When Ti substituting for Sc (8-fold site) in Sc3Zn2In (P4/mmm) (1 in 12) is calculated with DFT (PBEsol), the D(E) averaged from about 0.4 eV below to about 0.4 eV above EF is 0.761 states/eV per atom and the largest on-site spin moment is 0.117 μB.